DFT results

Al$_2$CuLiS$_4$ in No. 82 was studied in r²SCAN, where its net magnetic moment equals 0.00 μB/atom.

VSi$_2$O$_6$ in No. 15 was studied in HSE (remark: the magnetic order is undecided), where its largest atomic moment equals 0.75 μB, its magnetisation equals 0.00 T and its lead of parallel spins over the best other order equals 0.0 meV per magnetic atom.

a Fe$_4$Nb$_4$TaSi$_4$(001) slab in No. 87 was studied in r²SCAN, where its work function equals 4.18 eV.

Within r²SCAN, Sr$_5$As$_2$O$_2$ in No. 46 is found to have a density of 4.25 g/cm³ and a cohesive energy of 4.33 eV/atom.

Al$_2$GaBN$_4$ in No. 7 was studied in r²SCAN, where its net magnetic moment equals 0.00 μB/atom.

GaBiO$_4$ in No. 109 was studied in r²SCAN, where its shear modulus equals 75.7 GPa and its Young's modulus equals 198 GPa.

Mn$_3$BaS$_4$ in No. 152 was studied in r²SCAN, where its density equals 3.70 g/cm³, its energy above competing phases equals 23 meV/atom and its cohesive energy equals 4.39 eV/atom.

Sn$_3$InMgLiCs$_2$ in No. 12 was studied in HSE, where its calculated band gap equals 0.62 eV.

Within r²SCAN, CoAlB$_3$O$_8$H in No. 42 is found to have a formation energy of -2.26 eV/atom.

Co$_2$TeBr$_2$ in No. 119 was studied in r2SCAN+rVV10, where its calculated band gap equals 0.95 eV.

Within r2SCAN+rVV10, Th$_3$La$_2$ in No. 71 is found to have a formation energy of 0.02 eV/atom.

Within the RPA on formation and cohesion (on r2SCAN's orbitals), Rh$_3$LaB$_2$ in No. 191 is found to have a formation energy by the RPA of -0.64 eV per atom.

Within GGA-PBEsol, Fe$_2$Mn$_2$Cr$_2$Si$_5$ in No. 72 is found to have a volume of 11.2 Å³/atom.

Within r2SCAN+DMFT at 600 K with a fixed double counting, paramagnetic, Pr3Lu3CrSbTe in P-62m (remark: 4f levels left out; 4f moments left out) is found to have a paramagnet's gap by DMFT of 0.0 eV, a mass enhancement by DMFT of 1.39 and an instantaneous local moment by DMFT of 2.71 μB.

Co2Hf2NbN5 in R-3m was studied in r²SCAN, where its density equals 9.31 g/cm³, its energy above competing phases equals 173 meV/atom, its cohesive energy equals 6.24 eV/atom and its states at Fermi level equals 0.26 per eV per atom.

Within r2SCAN+rVV10, In$_4$Cd$_3$Se$_9$ in No. 5 is found to have a formation energy of -0.71 eV/atom.